Compound, Symmetry, System, Theory, Result
Zn3SeS2, Imm2, -, BLYP, formation energy -0.87 eV/atom
WSiC2, P3m1, "N substituting for C (next to 4 Si), 1 in 16", PET-MAD-S 1.6 (machine-learned potential), substitution energy -1.56 eV